First-principles data

r2SCAN gives ZrTi6Pb4 (R-3m) a Pb 6p orbital occupancy per atom of 3.1 and a barycentre of the filled part of the Pb 6p band referenced to the Fermi energy of -2.85 eV.
r2SCAN gives CaZnSbF (P4/nmm) a F 2p orbital occupancy per atom of 5.8 and an occupied F 2p band center relative to the valence band maximum of -7.19 eV.